Calculated properties

compound & symmetry & system & method & remark & result \\
\hline
Ag2CdS2Se2Si & Fmm2, No. 42 & (010) face, terminated by half a plane of Ag over Se & r2SCAN & - & outward relaxation of surface Ag atoms relative to the slab center -0.81 Å \\
AsBa2BrSe3 & Pnma, No. 62 & vacant bromine site (Va(Br)) & DD-RSH-CAM & further charges may be stable & (-/+) defect level above the top of the valence band 2.43 eV; (-/+) defect level below the bottom of the conduction band 0.74 eV \\